Calculated properties

| Crystal | Symmetry | Method | Calculated least direct gap [eV] | Calculated band gap with spin-orbit coupling [eV] |
|---|---|---|---|---|
| Cs2WO3S | P-3 | hybrid DFT (HSE06) | 4.47 | 4.37 |